Calculated properties

Within r²SCAN on HSE06 geometries, the Mg_Si-Mg_Si complex in 4H-silicon carbide (No. 186) (4H polytype, charge -1, spin 3/2, on the hexagonal site of Si and the quasi-cubic site of Si, about C1 symmetry, nucleus: C with 3 Si at 1.82 to 1.84 Å and 1 Mg at 2.10 Å, 3.21 Å from the atom with the most spin) (remark: in a test radical the isotropic part was over 25% off the all-electron value) is found to have an A_iso(¹³C) of 11.8 MHz and a ¹³C anisotropic hyperfine parameter b (A∥ = a + 2b) of 5.74 MHz.
Within r²SCAN on HSE06 geometries, Re on C's site in C (Fd-3m) (charge 0, spin 1/2, about D2d symmetry, nucleus: C with 4 C at 1.54 to 1.56 Å, 2.97 Å from the atom with the most spin, mean of 4 alike) (remark: in a test radical the isotropic part was over 25% off the all-electron value) is found to have an A_iso(¹³C) of 0.52 MHz and a ¹³C anisotropic hyperfine parameter b (A∥ = a + 2b) of 0.76 MHz.